{"compound": "α-cristobalite SiO₂(101) at a hydroxyl coverage of 4.9 nm⁻² (one OH per silanol Si)", "system": "reaction O-SiCl3* + H2O2 → O-SiCl2(OOH)* + HCl (co-reactant's ligand exchange; following O-H* + SiCl4 → O-SiCl3* + HCl; the grafted Si is bonded to one O of the surface), 1.63 nm² cell", "method": "RPBE//r²SCAN+rVV10", "remark": "r2SCAN+rVV10 missed its lab check on barriers", "activation barrier (from the adsorbed state) [eV]": 1.14, "transition-state energy (relative to the separated reactants) [eV]": 1.03, "reverse barrier (from the adsorbed products) [eV]": 1.03}
{"compound": "(0001)-oriented β-Si₃N₄ capped with Cl and NH at respective areal densities of 6.0 and 6.0 per nm²", "system": "etch step (*N)SiCl3 + HF(g) → *NH + SiCl3F(g) (HF breaking the last Si-N back bond; once the site has reacted with 2 HCl), 1.50 nm² cell", "method": "RPBE//r²SCAN+rVV10", "remark": "r2SCAN+rVV10 missed its lab check on barriers; a higher saddle may lie on the way; includes the strain of a crowded layer", "activation barrier (from the adsorbed state) [eV]": 0.82, "transition-state energy (relative to the separated reactants) [eV]": 0.98, "reverse barrier (from the adsorbed products) [eV]": 3.24, "overall barrier (largest rise from any state to a later one, desorption included) [eV]": 0.98}
{"compound": "otherwise H-covered Si(001)-2×1 with rebonded SB steps", "system": "reaction GeH3Cl(g) → GeH3* + Cl* (dissociative adsorption) at two neighbouring rebonded atoms at a step's foot (bare Si and bare Si), 4.73 nm² cell", "method": "r²SCAN+rVV10", "remark": "this method missed its lab check on barriers; a lower path may exist", "activation barrier (from the adsorbed state) [eV]": 0.12, "transition-state energy (relative to the separated reactants) [eV]": -0.29, "reverse barrier [eV]": 2.65, "overall barrier (largest rise from any state to a later one) [eV]": 0.12}
{"compound": "(2×1) Ge(100) with one hydrogen atom chemisorbed on each atom of the surface dimers", "system": "etch step F2(g) → F (on a further Ge) + F (on the site's own Ge), with none of the surface's bonds parted, though Ge-Ge is stretched to 3.0 Å (the first reaction of F2 near the Ge-Ge back bond of (*Ge)2GeF2; once the site has reacted with 1 HF), 1.28 nm² cell", "method": "r²SCAN+rVV10", "remark": "this method missed its lab check on barriers; another bond may react more easily; no saddle was found", "activation barrier (from the start of the path) [eV]": 0.00}
{"compound": "pristine (111) facet of bixbyite-phase Y₂O₃", "system": "etch step *OH + *OH → *O + H2O(g) (H2O forming from OH and a neighbouring OH; once the site has reacted with 2 HBr), 1.94 nm² cell", "method": "RPBE//r²SCAN+rVV10", "remark": "not checked against measurements; the initial surface may have a lower form; the saddle may be that of another motion", "activation barrier [eV]": 1.94, "reverse barrier (from the adsorbed products) [eV]": 0.06}
{"compound": "clean GaN(101̄0)", "system": "reaction N2H4 → NHNH2* + H* (dissociative adsorption), 0.99 nm² cell", "method": "rev-vdW-DF2//r²SCAN+rVV10", "remark": "r2SCAN+rVV10 missed its lab check on barriers", "activation barrier (from the adsorbed state) [eV]": 0.12, "transition-state energy (relative to the separated reactants) [eV]": -1.86, "reverse barrier [eV]": 0.52}
{"compound": "otherwise clean GaP(001)-2×4 with mixed dimers", "system": "reaction AsH2C(CH3)3(g) + Cl* → AsHC(CH3)3* + HCl(g) (exchange with a surface group; the molecule's H atom bonds to the surface group's Cl atom, and the rest of the molecule stays on the surface) at a surface Ga atom, a neighbouring P bears H, 2.36 nm² cell", "method": "RPBE//r²SCAN+rVV10", "remark": "not checked against measurements; the barrier may be largely the molecule's release from another site", "activation barrier (from the adsorbed state) [eV]": 1.04, "transition-state energy (relative to the separated reactants) [eV]": 0.94, "reverse barrier (from the adsorbed products) [eV]": 0.03, "overall barrier (largest rise from any state to a later one, desorption included) [eV]": 1.16}
{"compound": "OH/H-terminated AlN(101̄0) (one OH per surface Al, one H per surface N)", "system": "etch step *Al + *NH + HCl(g) + H2O(g) → *Al-Cl + *NH-H + H2O(g) (HCl splitting its H-Cl bond over Al and NH, with H2O as the proton's relay), 0.93 nm² cell", "method": "HSE06-D3(BJ)//r²SCAN+rVV10", "remark": "not checked against measurements; a higher saddle may lie on the way; a lower path may exist; the saddle covers only a later part of the step; the surface is metastable, as it has a lower form", "activation barrier (from the adsorbed state) [eV]": 2.30, "transition-state energy (relative to the separated reactants) [eV]": 1.29}